Simulation summary

At the r2SCAN meta-GGA level, the 197Au Mössbauer spectrum of AuCuPd (space group No. 63) shows an Au Mössbauer ΔE$_Q$ of -0.29 mm/s, an electric field gradient V$_{zz}$ at Au of -2.68 ×10²¹ V/m² and an asymmetry parameter η of the Au EFG tensor of 0.32.
According to r2SCAN meta-GGA, the 193Ir Mössbauer spectrum of Ir2AuSn4 (space group R-3m) has an Ir Mössbauer ΔE$_Q$ of -1.47 mm/s, an electric field gradient V$_{zz}$ at Ir of -9.52 ×10²¹ V/m² and an asymmetry parameter η of the Ir EFG tensor of 0.00.
According to r2SCAN + SOC, AuFeNb$_2$ (space group No. 123) has a Fe orbital moment for magnetization along the c axis of 0.048 Bohr magnetons and a m$_{orb}$(Fe) for M ∥ a of 0.034 Bohr magnetons.
At the r2SCAN meta-GGA level, Ir$_2$PtZn$_3$Zr$_3$ (space group No. 189) shows an unsigned quadrupole coupling constant (QCC) of Ir of 629 MHz, a position of the highest-frequency peak in the iridium NQR spectrum of 315 MHz, an electric field gradient V$_{zz}$ at Pt of 15.1 ×10²¹ V/m² and an asymmetry parameter η of the Pt EFG tensor of 0.00.